DFT results

1. bare (-111) surface of monoclinic ZrO2, surface Zr atom (bonded to 5 O, and to Cl of the adsorbate; 0.8 Å below the adsorbate-free surface's top heavy atom) beside reacted AlCl3 (split into AlCl2 (on O and Zr) and Cl (on Zr)), adsorption density 0.75 nm⁻²: r2SCAN on r2SCAN+rVV10 geometries (remark: other products may be lower) ground-state Bader charge of Zr 2.61 e, Zr Bader charge (core-hole state, incl. hole charge) 2.66 e